First-principles data

LiRhO2 (P-3m1), face: (0 0 1) by r2SCAN+rVV10, with faces that PET-OMat relaxed and DFT didn't -> formation energy of a 5 nm particle, from slabs that a learned potential alone relaxed -1.313 eV per atom